amorphous In-Ga-Zn-O (In:Ga:Zn = 3:2:1), Ga atom (bonded to 4 O; to 5 O without the defect; 3.00 Å from the defect) at interstitial H (charge -1; as a hydroxyl; nearest metals Ga at 2.4 Å, In at 2.7 Å, Ga at 2.8 Å, Ga at 3.0 Å and Ga at 3.0 Å) by LAK on r²SCAN geometries (remark: such values missed their lab check; a learned potential made the glass; metals trap two of the electrons, and in HSE06 such forms are almost never as stable as charge +1) → ⁷¹Ga quadrupole coupling constant (C_Q) 23.5 MHz
amorphous In-Ga-Zn oxide (In:Ga:Zn = 1:4:1), Ga atom (bonded to 4 O; 3.63 Å from the defect) at an O vacancy holding one H (charge +1; as H on metal; the missing O was bonded to 1 In, 1 Ga and 2 Zn; nearest metals Zn at 1.9 Å, Zn at 1.9 Å, In at 2.2 Å, Ga at 2.5 Å and Ga at 3.6 Å) by LAK on r²SCAN geometries (remark: such values missed their lab check; a learned potential made the glass) → ⁷¹Ga quadrupole coupling constant (C_Q) 28.5 MHz
a-InGaZnO4 obtained at a quenching rate of 3 K ps⁻¹, Ga atom (bonded to 4 O; 3.89 Å from the defect) at an O vacancy holding one H (charge -1; as H on metal; the missing O was bonded to 2 In and 1 Zn; nearest metals In at 1.8 Å, In at 1.9 Å, Zn at 2.2 Å, Ga at 3.3 Å and Zn at 3.5 Å) by DFT-r2SCAN (remark: such values missed their lab check; a learned potential made the glass; it may ionize in a larger cell; metals trap two of the electrons, and in HSE06 such forms are almost never as stable as charge +1) → ⁷¹Ga quadrupole coupling constant (C_Q) -9.0 MHz, η_Q 0.19
Ga-Zn-O in the amorphous phase (Ga:Zn at. ratio 2:1), Ga atom (bonded to 4 O; 3.59 Å from the defect) at interstitial H (charge -1; as a hydroxyl; nearest metals Ga at 2.4 Å, Zn at 2.7 Å, Ga at 2.7 Å, Ga at 3.0 Å and Zn at 3.1 Å) by LAK on r²SCAN geometries (remark: such values missed their lab check; a learned potential made the glass; metals trap two of the electrons) → ⁷¹Ga quadrupole coupling constant (C_Q) 11.3 MHz
amorphous In-Ga-Zn-O (In:Ga:Zn = 2:1:3), Ga atom (bonded to 4 O at 1.84 to 1.91 Å), defect-free, quenched sample 6 by r²SCAN with semicore states (remark: such values missed their lab check; a learned potential made the glass) → ⁷¹Ga quadrupole coupling constant (C_Q) -23.3 MHz
amorphous In-Ga-Zn oxide (In:Ga:Zn = 1:3:2), Ga atom (bonded to 4 O; 3.73 Å from the defect) at an O vacancy (charge 0; the missing O was bonded to 2 Ga and 1 Zn; nearest metals Ga at 1.5 Å, Ga at 1.5 Å, Zn at 2.0 Å, Ga at 2.9 Å and Zn at 3.5 Å) by DFT-r2SCAN (remark: such values missed their lab check; a learned potential made the glass) → ⁷¹Ga quadrupole coupling constant (C_Q) 7.8 MHz, η_Q 0.19
In-Ga-O in the amorphous phase (In:Ga at. ratio 1:5), Ga atom (bonded to 4 O; 3.56 Å from the defect) at an O vacancy (charge 0; the missing O was bonded to 1 In and 2 Ga; nearest metals Ga at 1.3 Å, Ga at 1.8 Å, In at 2.4 Å, Ga at 3.3 Å and Ga at 3.6 Å) by HSE06 on r²SCAN geometries (remark: such values missed their lab check; a learned potential made the glass) → ⁷¹Ga quadrupole coupling constant (C_Q) -23.6 MHz
amorphous Ga2O3, Ga atom (neighbours O at 1.84, 1.86, 1.90 and 1.93 Å; nearest metal Ga at 2.84 Å; 2.55 Å from the defect) at an O vacancy (charge +2; the missing O was bonded to 3 Ga; nearest metals Ga at 2.3 Å, Ga at 2.3 Å, Ga at 2.5 Å, Ga at 3.1 Å and Ga at 3.1 Å) by LAK on r²SCAN geometries (remark: such values missed their lab check; a learned potential made the glass) → ⁷¹Ga quadrupole coupling constant (C_Q) 28.6 MHz, η_Q 0.49
amorphous Ga-Zn oxide (Ga:Zn = 5:1), Ga atom (bonded to 4 O at 1.82 to 1.89 Å) (the lower in coupling of 2 such), defect-free, quenched sample 7 by LAK on r²SCAN geometries (remark: such values missed their lab check; a learned potential made the glass) → ⁷¹Ga quadrupole coupling constant (C_Q) 7.8 MHz
amorphous Ga-Zn oxide (Ga:Zn = 1:2), Ga atom (neighbours O at 1.86, 1.89, 2.07 and 2.10 Å; H at 1.67 Å; nearest metal Zn at 2.83 Å; 1.67 Å from the defect) at an O vacancy holding one H (charge +1; as H on metal; the missing O was bonded to 1 Ga and 3 Zn; nearest metals Ga at 1.9 Å, Zn at 2.0 Å, Zn at 2.5 Å, Zn at 2.6 Å and Zn at 3.5 Å) by DFT-r2SCAN (remark: such values missed their lab check; a learned potential made the glass) → ⁷¹Ga quadrupole coupling constant (C_Q) 13.2 MHz, η_Q 0.82
amorphous Ga-Zn oxide (Ga:Zn = 1:5), Ga atom (bonded to 4 O; 3.95 Å from the defect) at an O vacancy (charge 0; the missing O was bonded to 1 Ga and 3 Zn; nearest metals Ga at 1.4 Å, Zn at 1.7 Å, Zn at 2.0 Å, Zn at 2.3 Å and Zn at 3.4 Å) by LAK on r²SCAN geometries (remark: such values missed their lab check; a learned potential made the glass) → ⁷¹Ga quadrupole coupling constant (C_Q) 14.9 MHz
amorphous Ga-Zn oxide (Ga:Zn = 1:1), Ga atom (bonded to 4 O at 1.83 to 1.88 Å) (the higher in coupling of 2 such), defect-free, quenched sample 8 by r²SCAN with semicore states (remark: such values missed their lab check; a learned potential made the glass) → ⁷¹Ga quadrupole coupling constant (C_Q) 14.6 MHz
In-Ga-O in the amorphous phase (In:Ga at. ratio 1:2), Ga atom (bonded to 4 O; to 5 O without the defect; 2.97 Å from the defect) at an O vacancy (charge +2; the missing O was bonded to 1 In and 2 Ga; nearest metals In at 2.1 Å, Ga at 2.2 Å, Ga at 2.4 Å, Ga at 3.0 Å and Ga at 3.7 Å) by DFT-r2SCAN (remark: such values missed their lab check; a learned potential made the glass; includes a lasting rearrangement of the glass) → ⁷¹Ga quadrupole coupling constant (C_Q) -16.4 MHz, η_Q 0.64
amorphous In-Ga-Zn-O (In:Ga:Zn = 2:1:2), Ga atom (bonded to 4 O; 3.55 Å from the defect) at an O vacancy (charge +2; the missing O was bonded to 2 In and 1 Zn; nearest metals In at 2.2 Å, In at 2.3 Å, Zn at 2.5 Å, Zn at 2.9 Å and Ga at 3.5 Å) by LAK on r²SCAN geometries (remark: such values missed their lab check; a learned potential made the glass) → ⁷¹Ga quadrupole coupling constant (C_Q) -19.0 MHz
amorphous In-Ga-Zn oxide (In:Ga:Zn = 5:1:3), Ga atom (bonded to 4 O; 3.74 Å from the defect) at an O vacancy (charge 0; the missing O was bonded to 4 In; nearest metals In at 1.8 Å, In at 1.9 Å, In at 1.9 Å, In at 3.6 Å and In at 3.7 Å) by HSE06 on r²SCAN geometries (remark: such values missed their lab check; a learned potential made the glass) → ⁷¹Ga quadrupole coupling constant (C_Q) -16.5 MHz
amorphous In-Ga oxide (In:Ga = 2:1), Ga atom (bonded to 5 O; 3.88 Å from the defect) at an O vacancy holding one H (charge -1; as H on metal; the missing O was bonded to 1 In and 2 Ga; nearest metals In at 1.5 Å, Ga at 2.1 Å, Ga at 2.1 Å, In at 3.2 Å and Ga at 3.4 Å) by DFT-r2SCAN (remark: such values missed their lab check; a learned potential made the glass; the structure isn't a minimum in HSE06; it may ionize in a larger cell; metals trap two of the electrons, and in HSE06 such forms are almost never as stable as charge +1) → ⁷¹Ga quadrupole coupling constant (C_Q) 14.7 MHz, η_Q 0.73
In-Ga-O in the amorphous phase (In:Ga at. ratio 1:1), Ga atom (bonded to 5 O at 1.85 to 2.20 Å), defect-free, quenched sample 6 by LAK on r²SCAN geometries (remark: such values missed their lab check; a learned potential made the glass) → ⁷¹Ga quadrupole coupling constant (C_Q) 22.3 MHz
amorphous In-Ga-Zn-O (In:Ga:Zn = 1:2:1), Ga atom (bonded to 5 O at 1.83 to 2.08 Å), defect-free, quenched sample 6 by r²SCAN with semicore states (remark: such values missed their lab check; a learned potential made the glass) → ⁷¹Ga quadrupole coupling constant (C_Q) -20.7 MHz
amorphous In-Ga-Zn-O (In:Ga:Zn = 2:3:1), Ga atom (bonded to 4 O; 3.51 Å from the defect) at interstitial H (charge -1; as a hydroxyl; nearest metals Zn at 2.3 Å, Zn at 2.4 Å, Ga at 2.5 Å, Ga at 2.6 Å and Zn at 2.7 Å) by HSE06 on r²SCAN geometries (remark: such values missed their lab check; a learned potential made the glass; metals trap two of the electrons, and in HSE06 such forms are almost never as stable as charge +1) → ⁷¹Ga quadrupole coupling constant (C_Q) -15.7 MHz